Simulation summary

Crystal & Space group & Case & Functional & Remark & Conduction-band effective mass [m_e] \\
\hline
AlN & Fm-3m & -1.5% uniaxial strain along [001] & rVV10 & - & 0.39 \\
RuF2Br2 & Cmmm, no. 65 & - & r2SCAN+rVV10 & not the ground state & 1.98 \\
C$_{22}$H$_{12}$S$_{4}$ & P-1, No. 2 & at 1 GPa & HSE06+D3 & doubtful & 3.23 \\
InGaAl5P7 & R3m & - & r2SCAN+rVV10 & - & 0.33 \\
BeCd$_{4}$S$_{5}$ & I-4, No. 82 & +2.25% biaxial strain in the (001) plane, other dimensions held & PBEsol & - & 0.15 \\
SrCu$_{2}$S$_{2}$ & I4/mmm, No. 139 & - & WC & - & 0.27 \\
CaHOBr & P6$_{3}$mc, No. 186 & - & HSE12 & - & 0.35 \\
C13H10N4O5 & C2 & -3% biaxial strain in the (010) plane & r2SCAN+D3(BJ) & doubtful & 3.67 \\
Cu$_{2}$ZnSiS$_{4}$ & Pc, No. 7 & -1.5% uniaxial strain along [100], other dimensions held & r2SCAN & - & 0.25 \\
Na2SnBrI3 & I4mm & - & r2SCAN & - & 0.17 \\
C$_{5}$H$_{5}$NO$_{3}$S & P2$_{1}$/c, No. 14 & at 3 GPa & HSE03 & - & 1.72 \\
CdAs2S4 & R-3m & - & HLE16 & - & 0.28 \\
CCl$_{2}$F$_{2}$ & Fdd2, No. 43 & at 2 GPa & rev-vdW-DF2 & - & 2.32 \\
BaGeBr$_{6}$ & Fm-3m, No. 225 & - & PBEsol & - & 0.41 \\
Mg$_{2}$Cd$_{2}$ZnSe$_{5}$ & Cm, No. 8 & - & r2SCAN & - & 0.16 \\
Cs$_{3}$NbO$_{4}$ & Imm2, No. 44 & - & HSE06 & - & 0.54 \\